At the revTPSS level, ruthenium monoboride (P6₃/mmc) shows a density of states within about 0.2 eV of the Fermi level of 0.242 states/eV per atom, a mean Fermi velocity of 7.010 10⁵ m/s and an energy relative to the P-6m2 structure of 64.54 meV/atom.
At the vdW-DF-cx level, CaCuIn₂ (Cmcm) shows a density of states within about 0.2 eV of the Fermi level of 0.300 states/eV per atom.